Calculated properties

Fe₂CoGe (F4̄3m, cubic), Ru dopant on a Ge site, 1 out of 8 / MACE-MPA-0 (machine-learned potential) / substitution energy E_sub 1.27 eV
TiIr₄Zn₂Ga (P4/mmm, tetragonal), Mg dopant on a Ti site, 1 out of 4 / PET-OMat-S (machine-learned potential) / substitution energy E_sub 1.61 eV